Computed values

When Li on C's site in 4H-SiC in P63mc (4H polytype, quasi-cubic (k) C site, charge +3, Li relaxed off the site, like an interstitial beside a vacancy, no free-carrier scattering, 1e20 defects/cm³, 300 K, relaxation-time approximation) is calculated with PBEsol (partly with r²SCAN force constants) + T-matrix and Boltzmann transport (remark: the same calculation in r2SCAN missed its lab check on dopants that give free carriers; the defect's scattering is probably a little low; from a small supercell, whose images affect the defect strongly), the upper cutoff frequency for 50% of the cumulative phonon thermal conductivity is 2.3 THz and the phonon MFP at 50% thermal conductivity accumulation is 1800 nm. When Y_Ga in zinc indium gallium oxide ZnInGaO4 in R3m (ordered crystal model, 1E20/cm3 uncharged defects, 300 K, relaxation-time approx.) is calculated with HSE06 (partly with r²SCAN force constants) + T-matrix and Boltzmann transport (remark: the same calculation in r2SCAN missed its lab check; the real, disordered material conducts heat much less well), the upper cutoff frequency for 50% of the cumulative phonon thermal conductivity is 1.7 THz and the phonon MFP at 50% thermal conductivity accumulation is 210 nm.